Simulation summary

At the HSE06 hybrid DFT level, monoclinic (P21/c) Hf0.5Zr0.5O2 with S on 3.12% of the anion sites (stress-free, one quasi-random Hf16Zr16O62S2 cell) (remark: not checked against measurements) shows a shortest edge of the pseudocubic cell of 5.154 Å, a middle edge of the pseudocubic cell of 5.249 Å and a longest edge of the pseudocubic cell of 5.264 Å.
At the DFT-LDA level, Si-doped t-Hf0.5Zr0.5O2 (P42/nmc, 6.25% Si on cation sites) (relaxed lattice parameters and positions (zero stress), one Hf15Zr15Si2O64 SQS, no configurational averaging) (remark: not checked against measurements; the tetragonal cell is distorted, and is tetragonal only on average) shows a shortest edge of the pseudocubic cell of 4.998 Å, a middle edge of the pseudocubic cell of 5.012 Å and a longest edge of the pseudocubic cell of 5.123 Å.
At the DFT (PBEsol) level, tetragonal (P42/nmc) HfO2 (clamped to the polar phase's (101) plane at +3% biaxial strain, in its own lowest orientation) (remark: not checked against measurements; the tetragonal cell is distorted, and is tetragonal only on average) shows a shortest edge of the pseudocubic cell of 5.036 Å, a middle edge of the pseudocubic cell of 5.168 Å and a longest edge of the pseudocubic cell of 5.182 Å.
At the r2SCAN+rVV10 level, ZrO2 in the tetragonal P42/nmc structure with Ba replacing 3.12% of the cations, charge-balanced by vacancies on 1.56% of the O sites (relaxed lattice parameters and positions (zero stress), one Zr31BaO63 SQS, no configurational averaging) (remark: not checked against measurements) shows a shortest edge of the pseudocubic cell of 5.107 Å, a middle edge of the pseudocubic cell of 5.108 Å and a longest edge of the pseudocubic cell of 5.217 Å.